Calculations on an O atom (bonded to 2 In and 2 Ga; 3.01 Å from the defect) at an O vacancy (charge 0; the missing O was bonded to 1 In, 1 Ga and 2 Zn; nearest metals Zn at 1.7 Å, Zn at 1.7 Å, Ga at 1.7 Å, In at 2.4 Å and In at 3.4 Å) in amorphous InGaZnO4 (cooled at 270 K/ps) with HSE06 on r2SCAN geometries (remark: such values missed their lab check; a learned potential made the glass; includes a lasting rearrangement of the glass) yield a ¹⁷O quadrupole coupling C_Q (eQV_zz/h) of 2.17 MHz. With HSE06 on r2SCAN geometries, we obtain for an O atom (bonded to 2 In and 1 Ga; to 2 In and 2 Ga without the defect; 3.73 Å from the defect) at interstitial H (charge -1; as a hydroxyl; nearest metals Ga at 2.4 Å, Zn at 2.7 Å, Ga at 2.8 Å, Zn at 2.8 Å and Zn at 3.0 Å) in amorphous In-Ga-Zn oxide (In:Ga:Zn = 3:1:1) (remark: such values missed their lab check; a learned potential made the glass; it may ionize in a larger cell; metals trap two of the electrons, and in HSE06 such forms are almost never as stable as charge +1; includes a lasting rearrangement of the glass) a ¹⁷O quadrupole coupling C_Q (eQV_zz/h) of 3.59 MHz.